Q: What does DFT (r2SCAN) give for Mg3IrO6 [R-3]?
A: The E_form is -2.1 eV/atom.

Task: estimate the r2SCAN+rVV10 result for Ba2Pr7P6 [R-3m] (remark: 4f moments left out).
Answer: magnetic moment per atom 0.0 μB per atom